Calculated properties

orthorhombic MgTe2O5 (space group Pbcn) by r²SCAN -> highest mode slope 8.2 cm-1/GPa, highest mode Gruneisen parameter 0.65, least Gruneisen parameter of modes from 50 cm-1 -2.2, bulk modulus 65 GPa
aeschynite-type CaTa2O6, at 300 K by r²SCAN -> median free path (heat carriers) 24 nm, median speed (heat carriers) 2.9 km/s, median lifetime (heat carriers) 6.8 ps
tetragonal YbAg2Si2 (space group I4/mmm) by r²SCAN -> nearest neighbours (Si–Si) 2.27 Å, nearest neighbours (Ag–Si) 2.58 Å, nearest neighbours (Yb–Si) 3.16 Å
monoclinic CdSiAsP (space group Cc) by r²SCAN -> highest polar longitudinal frequency 490 cm-1
triclinic BaCu2GeSeS3 (space group P1) by r²SCAN -> strongest Raman line 256 cm-1, strongest Raman line percent of area 30, strongest Raman line efficiency 2400 ×10⁻⁹ per cm per sr, total Raman efficiency 8100 ×10⁻⁹ per cm per sr, mean electronic permittivity 6.17
trigonal Ba3MgSi2O8 (space group P-3) by r²SCAN -> highest phonon frequency 1044 cm-1, highest longitudinal phonon frequency at gamma 1044 cm-1, mean phonon frequency 376 cm-1, Debye temperature of the mean phonon frequency 721 K, widest phonon gap 282 cm-1, zero point energy 69.9 meV/atom
pyrochlore Ho2Ti2O7 by r²SCAN (remark: 4f levels left out) -> calculated band gap 3.27 eV
B2O3-I by r²SCAN -> isochoric specific heat at 298 K 0.886 J/(g K)
monoclinic MnRh2Te2Se2 (space group C2/m), at 300 K by r²SCAN (remark: metallic, and in good metals electrons carry most of the heat; the lattice part leaves out scattering by electrons, so may be too high) -> lattice thermal conductivity (a) 2.1 W/(m K), lattice thermal conductivity (b) 4.6 W/(m K), lattice thermal conductivity (c) 3.5 W/(m K)
Mg2ZnWN4 (space group I-42m) by r²SCAN -> largest Pockels coefficient 1.56 pm/V, largest n3r 18.0 pm/V, largest n3r over the permittivity along the field 1.75 pm/V
tetragonal AgGaSiSe4 (space group I-4), at 600 K by r²SCAN+rVV10 -> frequency below which heat is carried (50%) 25 cm-1, frequency below which heat is carried (90%) 77 cm-1
orthorhombic GaAlN2 (space group Pmc2_1), N 1s XPS peak by HSE06 -> binding energy from the valence band top 394.14 eV
orthorhombic K2LiInAs2 (space group Cmce), at 300 K by r²SCAN+rVV10 -> frequency below which heat is carried (50%) 38 cm-1, frequency below which heat is carried (90%) 82 cm-1
Sr4Al6O12S (space group I-43m), at 300 K by r²SCAN -> frequency below which heat is carried in 100 nm grains (50%) 118 cm-1, frequency below which heat is carried in 100 nm grains (90%) 504 cm-1
double perovskite Ba2YSbO6 (space group Fm-3m), hole carriers by r²SCAN + SOC -> Seebeck coefficient at 300 K (doping 1e+18 per cm³) 748 μV/K, Seebeck coefficient at 300 K (doping 1e+19 per cm³) 550 μV/K, Seebeck coefficient at 300 K (doping 1e+20 per cm³) 353 μV/K, Seebeck coefficient at 300 K (doping 1e+21 per cm³) 166 μV/K
MgZn3S4 (space group Pm), at 600 K by r²SCAN -> cubic forces at classical thermal displacements percent of harmonic 29, four phonon percent of heat carrying phonons scattering 20, tunnelling percent of conductivity 3